First-principles data

The recoil ejection of Cl from the surface of H/Si(111) (initially one H atop each surface Si) with 2.6 × 10¹⁴ cm⁻² of the H replaced by Cl (momentum imparted along the outward normal to the topmost atom, Cl, held to the surface by 1 Cl-Si bond, 1.15 nm² surface cell at 0 K) was studied in r2SCAN (remark: Bader's method divides the host's own bonds unreliably), where its mean partial charge from Bader analysis on the silicon attached to it before momentum transfer equals 0.45 e.